{"compound": "hexagonal gallium(III) nitride", "system": "Hg substitutional on Ga, ground-state structure at each charge state q", "method": "r2SCAN", "remark": "not checked against measurements", "transition level above valence band (+1/0) [eV]": 0.04, "pressure coefficient of the transition level's height above the valence band (+1/0) [meV/GPa]": -1, "pressure coefficient of the transition level's depth below the conduction band (+1/0) [meV/GPa]": 36}
{"compound": "α-quartz SiO2", "space_group": "P3221", "system": "Pd on Si's site, net spin 2 μB at charge 0 and 1 μB at charge -1, in a metastable form at charge -1", "method": "DD-r2SCAN", "remark": "the spin is unsure; a lower state was found", "transition level above valence band (0/-1) [eV]": 4.25, "transition level below conduction band (0/-1) [eV]": 6.33}
{"compound": "molybdenum occupying one sulfur site in a single layer of 2H-MoS2 in vacuum with both in-plane lattice constants expanded by 2%", "method": "r2SCAN+rVV10 with spin–orbit coupling", "remark": "such values missed their lab check", "transition level above valence band (+1/0) [eV]": 0.12, "transition level below conduction band (+1/0) [eV]": 1.17, "transition level relative to the vacuum level (+1/0) [eV]": -5.89, "transition level above valence band (0/-1) [eV]": 1.11, "transition level below conduction band (0/-1) [eV]": 0.18, "transition level relative to the vacuum level (0/-1) [eV]": -4.90}
{"compound": "Y3Al5O12 garnet", "system": "Zr substitutional on Al, lattice site of multiplicity 16 and Wyckoff letter a, bonded to 6 O, bond lengths averaging 1.92 Å", "method": "HSE06", "remark": "less sure for a partly filled d or f shell; a lower state may be missing; a charge may not be stable; the host's gap may be too narrow; this method missed its lab check", "transition level above valence band (+1/0) [eV]": 5.85, "transition level below conduction band (+1/0) [eV]": 0.45}
{"compound": "Li interstitial within a freestanding 2H-MoTe2 monolayer", "method": "HSE06", "remark": "the carrier is lower when delocalised; the same atoms are lower as another defect; such values missed their lab check", "transition level above valence band (+1/0) [eV]": -0.17, "transition level below conduction band (+1/0) [eV]": 1.74, "transition level relative to the vacuum level (+1/0) [eV]": -5.39}
{"compound": "bixbyite dysprosium(III) oxide", "system": "Zr substitutional on Dy, lattice site of multiplicity 8 and Wyckoff letter a, bonded to 6 O, bond lengths averaging 2.28 Å", "method": "DD-RSH-CAM", "remark": "less sure for a partly filled d or f shell; a lower state may be missing; the host's gap may be too wide; this method missed its lab check", "transition level above valence band (+1/0) [eV]": 6.08, "transition level below conduction band (+1/0) [eV]": 0.66, "transition level above valence band (0/-1) [eV]": 6.40, "transition level below conduction band (0/-1) [eV]": 0.33}
{"compound": "γ-indium(II) selenide", "space_group": "R3m", "system": "N at an interstitial site", "method": "HSE06", "remark": "a lower state may be missing; this method missed its lab check", "transition level above valence band (0/-1) [eV]": 0.34, "transition level below conduction band (0/-1) [eV]": 0.82}
{"compound": "tetragonal barium titanium oxide", "system": "B substitutional on Ba", "method": "DD-RSH-CAM", "remark": "the perfect host is probably unstable at 0 K; this method missed its lab check", "transition level above valence band (+1/0) [eV]": 3.67, "transition level below conduction band (+1/0) [eV]": 0.69}
{"compound": "sinoite (disilicon dinitride oxide)", "system": "Sb substitutional on Si", "method": "r2SCAN with HSE06 band edges", "remark": "an unsure finite-size correction; the host's gap may be too narrow; this method missed its lab check", "transition level above valence band (-1/-3) [eV]": 5.71, "transition level below conduction band (-1/-3) [eV]": 0.90}
{"compound": "free-standing hexagonal BN monolayer with one B atom replaced by Ta", "method": "rev-vdW-DF2", "remark": "the electrons may not be bound; such values missed their lab check", "transition level above valence band (0/-1) [eV]": 4.28, "transition level relative to the vacuum level (0/-1) [eV]": -1.69}
{"compound": "diamond cubic Si", "space_group": "Fd-3m", "system": "Co on Si's site, net spin 2 μB at charge -1 and 3 μB at charge -2", "method": "HSE06", "transition level above valence band (-1/-2) [eV]": 0.92, "transition level below conduction band (-1/-2) [eV]": 0.22, "experiment": "Si (Fd-3m): defect level below the conduction band = 0.53 eV (for Co, acceptor, Co2- level)"}
{"compound": "monoclinic hafnium dioxide", "system": "Ag at an interstitial site", "method": "HSE06", "remark": "a lower state may be missing; the carriers may be the host's own; less sure for a partly filled d or f shell; the host's gap may be too narrow; this method missed its lab check", "transition level above valence band (+3/+2) [eV]": 0.99, "transition level below conduction band (+3/+2) [eV]": 4.70, "transition level above valence band (+2/+1) [eV]": 1.54, "transition level below conduction band (+2/+1) [eV]": 4.14, "transition level above valence band (+1/-1) [eV]": 4.79, "transition level below conduction band (+1/-1) [eV]": 0.89}
{"compound": "diamond (carbon)", "system": "Mn at an interstitial site", "method": "r2SCAN with HSE06 band edges", "remark": "a lower state may be missing; less sure for a partly filled d or f shell; a charge may not be stable; the host's gap may be too narrow", "transition level above valence band (-1/-2) [eV]": 5.14, "transition level below conduction band (-1/-2) [eV]": 0.16}
{"compound": "substitutional N on the Se site in freestanding 1T-HfSe2 monolayer", "method": "rev-vdW-DF2", "remark": "a shallow level, mostly set by the cell's size; depends on the cell's size; such values missed their lab check", "transition level above valence band (0/-1) [eV]": 0.16, "transition level below conduction band (0/-1) [eV]": 0.41, "transition level relative to the vacuum level (0/-1) [eV]": -5.54}
{"compound": "beta-trisilicon tetranitride", "system": "pair made of a N vacancy and Si on the N site, 3-fold Si-coordinated N site (mean distance 1.73 Å) and 3-fold Si-coordinated N site (mean distance 1.74 Å), total magnetic moment 1 μB for q = +3 and 0 μB for q = +2", "method": "HSE06", "remark": "the pair isn't bound at some charges", "transition level above valence band (+3/+2) [eV]": 0.10, "transition level below conduction band (+3/+2) [eV]": 5.67}
{"compound": "wurtzite zinc(II) oxide", "system": "oxygen divacancy, ground-state structure at each charge state q", "method": "DD-r2SCAN", "remark": "the pair may not be bound; its two charges lie on unlike sites or axes; not checked against measurements", "transition level above valence band (+2/0) [eV]": 2.22, "pressure coefficient of the transition level's height above the valence band (+2/0) [meV/GPa]": -66, "pressure coefficient of the transition level's depth below the conduction band (+2/0) [meV/GPa]": 82}